First-principles data

Q: What does DFT-r2SCAN give for VCr2Mn (space group I4/mmm, #139)?
A: The ρλ figure of merit along the worst transport axis is 32.2 ×10⁻¹⁶ Ω m² and the current spin polarization is 45 %.

Task: estimate the DFT-r2SCAN result for Cr2Pd9Zn (space group P4/mmm, #123).
Answer: ρλ figure of merit along the worst transport axis 15.5 ×10⁻¹⁶ Ω m²

Task: estimate the DFT-r2SCAN result for Zr2V3Ge4 (space group P2_1/c, #14).
Answer: ρλ figure of merit along the worst transport axis 22.7 ×10⁻¹⁶ Ω m² and current spin polarization 10 %

Q: What does r²SCAN+U give for Ag7FeF12 (space group R-3, #148)?
A: The ρλ figure of merit along the worst transport axis is 705 ×10⁻¹⁶ Ω m² and the current spin polarization is 100 %.